r²SCAN+rVV10 run on La5Se6 [C2/m, #12] finished: real part of the dielectric function at 633 nm = 3.2, optical dielectric constant (imaginary part, 633 nm) = 1.8
r2SCAN run on BaAu2AlGe [P4/nmm, #129] finished: real part of the dielectric function at 633 nm = 0.20, optical dielectric constant (imaginary part, 633 nm) = 16
r2SCAN run on LaPdZn2Ga [Imm2, #44] finished: real part of the dielectric function at 633 nm = -8.6, optical dielectric constant (imaginary part, 633 nm) = 13
r2SCAN run on Sc2MnCo2 [Immm, #71] finished: real part of the dielectric function at 633 nm = 3.0, optical dielectric constant (imaginary part, 633 nm) = 23
r2SCAN run on BiPd2Se3 [P-3m1, #164] finished: real part of the dielectric function at 633 nm = -5.7, optical dielectric constant (imaginary part, 633 nm) = 20
r2SCAN run on FrTl2In [P21/m, #11] finished: real part of the dielectric function at 633 nm = -1.6, optical dielectric constant (imaginary part, 633 nm) = 17
r2SCAN run on Ti2RhPdGa2 [P-6m2, #187] finished: real part of the dielectric function at 633 nm = -5.2, optical dielectric constant (imaginary part, 633 nm) = 22
r²SCAN+rVV10 run on BaCuBi [P63/mmc, #194] finished: real part of the dielectric function at 633 nm = 9.0, optical dielectric constant (imaginary part, 633 nm) = 24
r2SCAN run on Ca3AgIn [Cmcm, #63] finished: real part of the dielectric function at 633 nm = -8.7, optical dielectric constant (imaginary part, 633 nm) = 5.4
r2SCAN run on Y2AgAu4Ga3 [P-4m2, #115] finished: real part of the dielectric function at 633 nm = -10, optical dielectric constant (imaginary part, 633 nm) = 9.5
r²SCAN+rVV10 run on Sb4Te3 [R-3m, #166] finished: real part of the dielectric function at 633 nm = -13, optical dielectric constant (imaginary part, 633 nm) = 55
r²SCAN+rVV10 run on ordered Ta0.5Nb0.5WS4 [Pmm2, #25] finished: real part of the dielectric function at 633 nm = 10, optical dielectric constant (imaginary part, 633 nm) = 0.57
r2SCAN run on Ta3Cr [Immm, #71] finished: real part of the dielectric function at 633 nm = 0.89, optical dielectric constant (imaginary part, 633 nm) = 21
r2SCAN run on Bi4Pd6O19 [I23, #197] finished: real part of the dielectric function at 633 nm = 13, optical dielectric constant (imaginary part, 633 nm) = 4.8
r2SCAN run on copper dialuminide [Pnma, #62] finished: real part of the dielectric function at 633 nm = -20, optical dielectric constant (imaginary part, 633 nm) = 29
r2SCAN run on Ti2Pd3Zn [P4mm] finished: real part of the dielectric function at 633 nm = 7.0, optical dielectric constant (imaginary part, 633 nm) = 18
r2SCAN run on Sr3Rh4Ga4 [I-43m, #217] finished: real part of the dielectric function at 633 nm = -7.5, optical dielectric constant (imaginary part, 633 nm) = 14
r2SCAN run on V4MoFe3 [Pmmm, #47] finished: real part of the dielectric function at 633 nm = 4.7, optical dielectric constant (imaginary part, 633 nm) = 24
r2SCAN run on CaMg9Zn2 [I41/amd, #141] finished: real part of the dielectric function at 633 nm = -26, optical dielectric constant (imaginary part, 633 nm) = 19
r2SCAN run on YMgIr4 [F-43m, #216] finished: real part of the dielectric function at 633 nm = -12, optical dielectric constant (imaginary part, 633 nm) = 44
r2SCAN run on Ce2PO2 [P-3m1, #164] finished: real part of the dielectric function at 633 nm = 7.4, optical dielectric constant (imaginary part, 633 nm) = 9.1
r2SCAN run on TaNb2MoCo2 [Fmm2, #42] finished: real part of the dielectric function at 633 nm = -3.0, optical dielectric constant (imaginary part, 633 nm) = 36
r2SCAN run on Y6AuSe5 [C2/m, #12] finished: real part of the dielectric function at 633 nm = -3.0, optical dielectric constant (imaginary part, 633 nm) = 9.3
r2SCAN run on Au2CuGa [Amm2, #38] finished: real part of the dielectric function at 633 nm = -16, optical dielectric constant (imaginary part, 633 nm) = 18
r2SCAN run on ordered Ga0.3Al0.7 [C2/m, #12] finished: real part of the dielectric function at 633 nm = -61, optical dielectric constant (imaginary part, 633 nm) = 28
r2SCAN run on Mo2Pd6Pt [C2/m] finished: real part of the dielectric function at 633 nm = -4.2, optical dielectric constant (imaginary part, 633 nm) = 41
r2SCAN run on Ru4RhPt [C2/m, #12] finished: real part of the dielectric function at 633 nm = -32, optical dielectric constant (imaginary part, 633 nm) = 48
r2SCAN run on Ta12P7 [P-6, #174] finished: real part of the dielectric function at 633 nm = -0.07, optical dielectric constant (imaginary part, 633 nm) = 29
r2SCAN run on Ca3AgAl3Sn2 [P-62m, #189] finished: real part of the dielectric function at 633 nm = -1.6, optical dielectric constant (imaginary part, 633 nm) = 31
r2SCAN run on LaPdPt2Si2 [P-3m1, #164] finished: real part of the dielectric function at 633 nm = -3.0, optical dielectric constant (imaginary part, 633 nm) = 12
r2SCAN run on Hf2Ru3Sn [P4/mmm, #123] finished: real part of the dielectric function at 633 nm = 11, optical dielectric constant (imaginary part, 633 nm) = 19
r2SCAN run on NaPtCd2 [Fm-3m, #225] finished: real part of the dielectric function at 633 nm = -12, optical dielectric constant (imaginary part, 633 nm) = 6.5